Simulation summary

r2SCAN+rVV10 run on NbO2F (Cc) finished: CB to CB+1 separation ΔE at the CBM k-point = 1.70 eV, smallest energy separation to the next band among states near the valence band maximum = 0.00 eV, hole effective mass in the lightest direction = 2.12 m₀, effective hole mass m_h* along the direction of largest mass = 7.10 m₀, magnitude of the exchange splitting of the valence band edge = 0.00 eV, separation ΔE between the top valence band and the next lower band at the hole band edge = 0.26 eV
r²SCAN run on cadmium metagermanate ilmenite (R-3, rhombohedral) finished: CB to CB+1 separation ΔE at the CBM k-point = 4.26 eV, smallest energy separation to the next band among states near the valence band maximum = 0.00 eV, hole effective mass in the lightest direction = 2.30 m₀, effective hole mass m_h* along the direction of largest mass = 3.91 m₀, magnitude of the exchange splitting of the valence band edge = 0.00 eV, separation ΔE between the top valence band and the next lower band at the hole band edge = 0.34 eV
r²SCAN run on monoclinic MgTeO4 (P2/c, monoclinic) finished: CB to CB+1 separation ΔE at the CBM k-point = 2.38 eV, smallest energy separation to the next band among states near the valence band maximum = 0.13 eV, hole effective mass in the lightest direction = 2.30 m₀, effective hole mass m_h* along the direction of largest mass = 8.29 m₀, magnitude of the exchange splitting of the valence band edge = 0.00 eV, separation ΔE between the top valence band and the next lower band at the hole band edge = 0.87 eV
r2SCAN+rVV10 run on orthorhombic CsSmCdSe3 (Cmcm, orthorhombic) finished: CB to CB+1 separation ΔE at the CBM k-point = 0.26 eV, smallest energy separation to the next band among states near the valence band maximum = 0.01 eV, hole effective mass in the lightest direction = 0.39 m₀, effective hole mass m_h* along the direction of largest mass = 2.74 m₀, magnitude of the exchange splitting of the valence band edge = 0.00 eV, separation ΔE between the top valence band and the next lower band at the hole band edge = 0.09 eV